First-principles data

Task: estimate the GGA-PBEsol result for TiW2CN2 (Amm2).
Answer: density 12.58 g/cm³, mean distance to the nearest neighbour 2.151 Å, lattice constant a 2.802 Å, lattice constant b 2.884 Å, lattice constant c 14.89 Å and mean distance from the Ti site to its 6 nearest neighbours 2.187 Å

Q: What does GGA-PBE give for Co3NiPt4 (Im-3m)?
A: The density is 15.41 g/cm³, the mean distance to the nearest neighbour is 2.610 Å, the lattice constant a is 6.027 Å and the mean distance from the Pt site to its 8 nearest neighbours is 2.610 Å.

Task: estimate the GGA-PBE result for MnCuV2O7 (C2).
Answer: density 3.914 g/cm³, mean distance to the nearest neighbour 1.764 Å, lattice constant a 7.297 Å, lattice constant b 8.180 Å, lattice constant c 5.023 Å and β of the conventional cell 109.9 °

Q: What does r²SCAN+D3(BJ) give for Sn3TiS4Se4 (P-3m1)?
A: The density is 4.955 g/cm³, the mean distance to the nearest neighbour is 2.597 Å, the lattice constant a is 3.691 Å and the mean distance from the Ti site to its 6 nearest neighbours is 2.487 Å.

Task: estimate the DFT-LDA result for Ir7Ge2Si2 (P3m1).
Answer: density 15.90 g/cm³, mean distance to the nearest neighbour 2.428 Å, lattice constant a 4.046 Å, lattice constant c 11.40 Å and mean distance from the Ir site to its first shell of neighbours 2.736 Å

Q: What does GGA-PBEsol give for HfNiGe (F-43m) (-1% biaxial strain in the (001) plane)?
A: The density is 10.77 g/cm³, the mean distance to the nearest neighbour is 2.494 Å, the shortest distance from Hf to its first shell of neighbours is 2.494 Å, the longest distance from Hf to its first shell of neighbours is 2.494 Å and the strain normal to the (001) plane is 0.764 %.

Q: What does GGA-PBEsol give for Rb2BaZnF6 (P4/mmm)?
A: The density is 3.965 g/cm³, the mean distance to the nearest neighbour is 2.353 Å, the lattice constant a is 4.791 Å, the lattice constant c is 8.896 Å and the mean distance from the Ba site to its 6 nearest neighbours is 2.463 Å.

Q: What does rev-vdW-DF2 give for WReTe4 (P-6m2)?
A: The density is 9.483 g/cm³, the mean distance to the nearest neighbour is 2.720 Å, the lattice constant a is 3.600 Å, the lattice constant c is 13.74 Å and the mean distance from the Te site to its 3 nearest neighbours is 2.720 Å.